{"formula": "SmP3O9", "sg": "C2221", "xc": "r2SCAN shifted to the HSE06 gap", "long-wavelength index of refraction": 1.62, "ε_inf": 2.62, "n at 589 nm": 1.63, "Δn (long-wavelength limit)": 0.031, "birefringence value (Δn) at λ = 589 nm": 0.032, "Abbe's number": 76}
{"formula": "Al5NiMnHf", "sg": "I4mm", "xc": "r2SCAN meta-GGA", "elastic stiffness constant C11 [GPa]": 182, "elastic stiffness constant C12 [GPa]": 71.7, "elastic stiffness constant C13 [GPa]": 91.2, "elastic stiffness constant C33 [GPa]": 185, "elastic stiffness constant C44 [GPa]": 105, "elastic stiffness constant C66 [GPa]": 57.9}